Computed values

| crystal | system | method | remark | NQCC C_Q for ¹⁷O [MHz] |
|---|---|---|---|---|
| a-InGaZnO4 at a low density of 5.53 g/cm³ | O atom (bonded to 1 In, 1 Ga and 2 Zn at 1.90 to 2.32 Å), defect-free, melt-quenched sample 1 | HSE06 on r²SCAN geometries | such values missed their lab check; a learned potential made the glass; the sign means little, as η is near 1 | -1.02 |